{"formula": "process SiH(OH)(CH3)(SiH3) + H2O2 → Si(OH)2(CH3)(SiH3) + H2O in the aqueous phase", "case": "1 M undissociated species in pure water, implicit solvent only", "xc": "ωB97M-V/C-PCM//B3LYP-D4", "remark": "checked against only a few measurements", "ΔG of reaction (25 °C) [kJ mol⁻¹]": -438.8}
{"formula": "process H2O2 + SiH(OH)2(SiH3) → H2O + SiH(OH)2(OSiH3) in the aqueous phase", "case": "1 M undissociated species in pure water, implicit solvent only", "xc": "r²SCAN-D4/SMD//B3LYP-D4", "remark": "checked against only a few measurements", "ΔG of reaction (25 °C) [kJ mol⁻¹]": -539.3}
{"formula": "the aqueous reaction CH3C(O)OOH + [SiH2(OH)(BH3)]⁻ → CH3COOH + [SiH2(OH)(OBH3)]⁻", "case": "undissociated molecules at 1 mol/L in pure water, no explicit solvent", "xc": "LC-ωPBE-D3(BJ)/SMD//B3LYP-D4", "remark": "checked against only a few measurements", "ΔG of reaction (25 °C) [kJ mol⁻¹]": -473.3}
{"formula": "reaction H3PO4 + Ge(OH)3(NHGeH3) → P(O)(OH)2(OGe(OH)3) + GeH3(NH2) in aqueous solution", "case": "1 M undissociated species in pure water, implicit solvent only", "xc": "r²SCAN-D4/SMD//B3LYP-D4", "remark": "checked against only a few measurements", "ΔG of reaction (25 °C) [kJ mol⁻¹]": -11.7}
{"formula": "aqueous reaction H2O + H8O6Si4 (SMILES O[Si]1(O)O[SiH2]O[SiH2]O[SiH2]O1) → Si(OH)3(OSiH2OSiH2OSiH2OH)", "case": "1 M undissociated species in pure water, implicit solvent only", "xc": "LC-ωPBE-D3(BJ)/SMD//B3LYP-D4", "remark": "checked against only a few measurements", "ΔG of reaction (25 °C) [kJ mol⁻¹]": 29.2}
{"formula": "process SiH2(CH3)(SiH2OH) + HF → SiH3(CH3) + SiH2F(OH) in the aqueous phase", "case": "1 M undissociated species in pure water, implicit solvent only", "xc": "LC-ωPBE-D3(BJ)/SMD//B3LYP-D4", "remark": "checked against only a few measurements; the continuum hydrates HF too weakly", "ΔG of reaction (25 °C) [kJ mol⁻¹]": -140.4}
{"formula": "process HF + GeH(GeH3)2(SiH3) → GeHF(GeH3)(SiH3) + GeH4 in the aqueous phase", "case": "1 M undissociated species in pure water, implicit solvent only", "xc": "PBE0-D3(BJ)/SMD//B3LYP-D4", "remark": "checked against only a few measurements; the continuum hydrates HF too weakly", "ΔG of reaction (25 °C) [kJ mol⁻¹]": 0.7}
{"formula": "the aqueous reaction H3PO4 + Si(OH)3(NHSiF3) → SiF3(NH2) + Si(OH)3(OP(O)(OH)2)", "case": "undissociated molecules at 1 mol/L in pure water, no explicit solvent", "xc": "PBE0-D3(BJ)/SMD//B3LYP-D4", "remark": "checked against only a few measurements", "ΔG of reaction (25 °C) [kJ mol⁻¹]": -35.9}
{"formula": "the aqueous reaction H2O + Si(OH)2(NHSiH3)(OP(O)(OH)2) → SiH3(NH2) + Si(OH)3(OP(O)(OH)2)", "case": "undissociated molecules at 1 mol/L in pure water, no explicit solvent", "xc": "r²SCAN-D4/SMD//B3LYP-D4", "remark": "checked against only a few measurements", "ΔG of reaction (25 °C) [kJ mol⁻¹]": -37.9}
{"formula": "the aqueous reaction H2O + Zn(OH)(OIn(OH)2(H2O))(H2O)2 → In(OH)3(H2O) + Zn(OH)2(H2O)2", "case": "undissociated molecules at 1 mol/L in pure water, no explicit solvent", "xc": "ωB97M-V/SMD//B3LYP-D4", "remark": "checked against only a few measurements", "ΔG of reaction (25 °C) [kJ mol⁻¹]": 57.3, "Δ_rE (electronic) [kJ mol⁻¹]": 100.3}
{"formula": "process HF + Si(OH)(NHSiH3)3 → SiH3(NH2) + SiF(OH)(NHSiH3)2 in the aqueous phase", "case": "1 M undissociated species in pure water, implicit solvent only", "xc": "ωB97M-V/SMD//B3LYP-D4", "remark": "checked against only a few measurements; the continuum hydrates HF too weakly", "ΔG of reaction (25 °C) [kJ mol⁻¹]": -74.9, "Δ_rE (electronic) [kJ mol⁻¹]": -65.8}
{"formula": "the aqueous reaction H2O2 + Si(OH)3(OHfF3) → HfF3(OOH) + Si(OH)4", "case": "undissociated molecules at 1 mol/L in pure water, no explicit solvent", "xc": "LC-ωPBE-D3(BJ)/SMD//B3LYP-D4", "remark": "checked against only a few measurements", "ΔG of reaction (25 °C) [kJ mol⁻¹]": 11.9}
{"formula": "the aqueous reaction CH3C(O)OOH + SiH(OSiH3)3 → CH3COOH + Si(OH)(OSiH3)3", "case": "undissociated molecules at 1 mol/L in pure water, no explicit solvent", "xc": "PBE0-D3(BJ)/SMD//B3LYP-D4", "remark": "checked against only a few measurements", "ΔG of reaction (25 °C) [kJ mol⁻¹]": -437.6}
{"formula": "aqueous reaction H2O + Si(OH)3(OSi(OH)2(OSi(OH)3)) → Si(OH)4 + Si(OH)3(OSi(OH)3)", "case": "1 M undissociated species in pure water, implicit solvent only", "xc": "LC-ωPBE-D3(BJ)/SMD//B3LYP-D4", "remark": "checked against only a few measurements", "ΔG of reaction (25 °C) [kJ mol⁻¹]": 8.7}
{"formula": "aq. reaction forming Si(OH)4 plus HfF(OH)3 from HF plus Si(OH)3(OHf(OH)3)", "case": "1 M undissociated species in pure water, implicit solvent only", "xc": "PBE0-D3(BJ)/SMD//B3LYP-D4", "remark": "checked against only a few measurements; the continuum hydrates HF too weakly", "ΔG of reaction (25 °C) [kJ mol⁻¹]": -38.3}
{"formula": "aq. reaction forming SiF(OH)2(NH2) plus SiH3(NHSiH3) from HF plus Si(OH)2(NH2)(N(SiH3)2)", "case": "1 M undissociated species in pure water, implicit solvent only", "xc": "r²SCAN-D4/SMD//B3LYP-D4", "remark": "checked against only a few measurements; the continuum hydrates HF too weakly", "ΔG of reaction (25 °C) [kJ mol⁻¹]": -83.7}
{"formula": "conversion of Si(NH2)3(N(CH3)(SiH3)) and H2O into SiH3(NHCH3) and Si(OH)(NH2)3 in water", "case": "1 M undissociated species in pure water, implicit solvent only", "xc": "ωB97M-V/C-PCM//B3LYP-D4", "remark": "checked against only a few measurements", "ΔG of reaction (25 °C) [kJ mol⁻¹]": -50.6}
{"formula": "aq. reaction forming Ta(O)(OH)2(NH2) plus Ta(O)(OH)3 from NH3 plus Ta(O)(OH)2(OTa(O)(OH)2)", "case": "1 M undissociated species in pure water, implicit solvent only", "xc": "ωB97M-V/C-PCM//B3LYP-D4", "remark": "checked against only a few measurements", "ΔG of reaction (25 °C) [kJ mol⁻¹]": 77.1}
{"formula": "aqueous reaction H7FO12Si8 (SMILES F[Si]12O[SiH]3O[SiH]4O[SiH]5O[SiH](O3)O[SiH](O[SiH](O5)O[SiH](O4)O1)O2) + H3PO4 → H10FO16PSi8 (SMILES O=P(O)(O)O[Si]1(F)O[SiH]2O[SiH]3O[SiH](O)O[SiH]4O[SiH](O3)O[SiH](O2)O[SiH](O4)O1)", "case": "1 M undissociated species in pure water, implicit solvent only", "xc": "ωB97M-V/C-PCM//B3LYP-D4", "remark": "checked against only a few measurements", "ΔG of reaction (25 °C) [kJ mol⁻¹]": 32.0}
{"formula": "process HF + Si(NH2)(NHSiH3)3 → SiF(NHSiH3)3 + NH3 in the aqueous phase", "case": "1 M undissociated species in pure water, implicit solvent only", "xc": "ωB97M-V/SMD//B3LYP-D4", "remark": "checked against only a few measurements; the continuum hydrates HF too weakly", "ΔG of reaction (25 °C) [kJ mol⁻¹]": -90.6, "Δ_rE (electronic) [kJ mol⁻¹]": -89.8}
{"formula": "process H2O + Si(OH)3(CH2SiH3) → SiH3(CH3) + Si(OH)4 in the aqueous phase", "case": "1 M undissociated species in pure water, implicit solvent only", "xc": "LC-ωPBE-D3(BJ)/SMD//B3LYP-D4", "remark": "checked against only a few measurements", "ΔG of reaction (25 °C) [kJ mol⁻¹]": -89.5}
{"formula": "process NH3 + Si(OH)(SiH3)3 → Si(OH)(NH2)(SiH3)2 + SiH4 in the aqueous phase", "case": "1 M undissociated species in pure water, implicit solvent only", "xc": "r²SCAN-D4/SMD//B3LYP-D4", "remark": "checked against only a few measurements", "ΔG of reaction (25 °C) [kJ mol⁻¹]": -50.0}
{"formula": "aq. reaction forming SiF(OH)3 plus Hf(OH)4 from HF plus Si(OH)3(OHf(OH)3)", "case": "1 M undissociated species in pure water, implicit solvent only", "xc": "LC-ωPBE-D3(BJ)/SMD//B3LYP-D4", "remark": "checked against only a few measurements; the continuum hydrates HF too weakly", "ΔG of reaction (25 °C) [kJ mol⁻¹]": -16.0}
{"formula": "process H2O + GeH2(SiH3)2 → GeH2(OH)(SiH3) + SiH4 in the aqueous phase", "case": "1 M undissociated species in pure water, implicit solvent only", "xc": "LC-ωPBE-D3(BJ)/SMD//B3LYP-D4", "remark": "checked against only a few measurements", "ΔG of reaction (25 °C) [kJ mol⁻¹]": 5.4}
{"formula": "the aqueous reaction SiF(OSiH3)3 + H2O → SiH3(OH) + SiF(OH)(OSiH3)2", "case": "undissociated molecules at 1 mol/L in pure water, no explicit solvent", "xc": "ωB97M-V/SMD//B3LYP-D4", "remark": "checked against only a few measurements", "ΔG of reaction (25 °C) [kJ mol⁻¹]": 5.2, "Δ_rE (electronic) [kJ mol⁻¹]": 18.9}
{"formula": "process Si(OCH3)(OSiH3)3 + HF → SiF(OCH3)(OSiH3)2 + SiH3(OH) in the aqueous phase", "case": "1 M undissociated species in pure water, implicit solvent only", "xc": "DLPNO-CCSD(T)/CBS//B3LYP-D4 plus ωB97M-V/SMD solvation", "remark": "checked against only a few measurements; the continuum hydrates HF too weakly", "ΔG of reaction (25 °C) [kJ mol⁻¹]": -27.2}
{"formula": "process H2O2 + SiH(OH)(GeH3)(SiH3) → H2O + Si(OH)2(GeH3)(SiH3) in the aqueous phase", "case": "1 M undissociated species in pure water, implicit solvent only", "xc": "PBE0-D3(BJ)/SMD//B3LYP-D4", "remark": "checked against only a few measurements", "ΔG of reaction (25 °C) [kJ mol⁻¹]": -424.9}
{"formula": "the aqueous reaction HF + B(NH2)2(NHB(OH)2) → B(NH2)3 + BF(OH)2", "case": "undissociated molecules at 1 mol/L in pure water, no explicit solvent", "xc": "ωB97M-V/SMD//B3LYP-D4", "remark": "ωB97M-V favors borates' fluorination far too much, to judge by measurements; the continuum hydrates HF too weakly", "ΔG of reaction (25 °C) [kJ mol⁻¹]": -50.8, "Δ_rE (electronic) [kJ mol⁻¹]": -34.1}
{"formula": "aqueous reaction H2SO4 + Sn(OH)2(CH3)(OSn(OH)2(CH3)) → Sn(OH)3(CH3) + Sn(OH)2(CH3)(OS(O)2(OH))", "case": "1 M undissociated species in pure water, implicit solvent only", "xc": "r²SCAN-D4/SMD//B3LYP-D4", "remark": "checked against only a few measurements", "ΔG of reaction (25 °C) [kJ mol⁻¹]": -41.6}
{"formula": "process H2O2 + GeH2(SiH3)2 → H2O + GeH2(SiH3)(OSiH3) in the aqueous phase", "case": "1 M undissociated species in pure water, implicit solvent only", "xc": "ωB97M-V/SMD//B3LYP-D4", "remark": "checked against only a few measurements", "ΔG of reaction (25 °C) [kJ mol⁻¹]": -418.4, "Δ_rE (electronic) [kJ mol⁻¹]": -433.1}
{"formula": "reaction HF + Y(OH)2(OHf(OH)3)(H2O) → HfF(OH)3 + Y(OH)3(H2O) in water", "case": "1 M undissociated species in pure water, implicit solvent only", "xc": "PBE0-D3(BJ)/SMD//B3LYP-D4", "remark": "checked against only a few measurements; the continuum hydrates HF too weakly", "ΔG of reaction (25 °C) [kJ mol⁻¹]": -38.6}
{"formula": "process HF + SiH2(OH)(GeH3) → SiH2F(OH) + GeH4 in the aqueous phase", "case": "1 M undissociated species in pure water, implicit solvent only", "xc": "PBE0-D3(BJ)/SMD//B3LYP-D4", "remark": "checked against only a few measurements; the continuum hydrates HF too weakly", "ΔG of reaction (25 °C) [kJ mol⁻¹]": -117.9}